Task: estimate the PET-OMAD-S (machine-learned potential) result for a Sr dopant on a La site in CaLa2Pd3 (P4/mmm) (substitution level 1/8).
Answer: substitution energy 0.70 eV

Q: What does PET-OMat-S (machine-learned potential) give for La3MnRu5Sb6 (P2) (distant dopant pair) (remark: doubtful: the cell, or its vacuum, may be too small for this result)?
A: The defect pairing energy (negative when pairing is favourable) is 0.291 eV.

Task: estimate the AM05 result for V7Ge(100) (I4/mmm) (10.5 Å thick film).
Answer: calculated E_gap 0.00 eV

Q: What does r²SCAN+rVV10 give for ScTaO4(100) (Pmn21) (7.8 Å thick film)?
A: The calculated E_gap is 5.05 eV.

As measured, MnNi3 (Pm-3m) has an ordered moment of 3.18 μB (powder, for Mn, ordered, W = 0.905, neutron diffraction).
Q: What does TM give for Cu3Au-type MnNi3?
A: The N(E) within ~0.4 eV of EF is 0.895 states/eV per atom, the spin polarisation near the Fermi level is 1.15 % and the maximum local spin moment is 3.352 μB.

Q: What does HSE06 hybrid DFT give for a sheet of Cu2SnCl6?
A: The calculated largest gap near EF is 2.627 eV and the calculated gap between the highest occupied and lowest unoccupied levels is 2.440 eV.

Task: estimate the HSEsol result for Pb3Sn2Se2Te3 (R3m).
Answer: calculated E_gap 0.52 eV

Q: What does r2SCAN meta-GGA give for neutral interstitial vanadium in Ti9VSi6 (P312) (supercell size: 32 atoms)?
A: The maximum atomic displacement in the host lattice is 1.544 Å.

Task: estimate the r2SCAN meta-GGA result for a Ge dopant on an Al site in Au6CuAl2 (Fmmm) (substitution level 1/6).
Answer: N(E) within ~0.4 eV of EF 0.287 states/eV per atom

Task: estimate the r2SCAN meta-GGA result for a Zr dopant on a Ni site in NiSi2 (Fm-3m) (substitution level 1/8).
Answer: N(E) within ~0.4 eV of EF 0.354 states/eV per atom

Q: What does DFT (PBEsol) give for ScAu8Ga2(001) (C2/m) (19.4 Å thick film)?
A: The calculated E_gap is 0.00 eV.

Q: What does HISS give for an isolated sheet of Hf3Te2 (I4/mmm) (layer count 1)?
A: The calculated E_gap is 0.00 eV.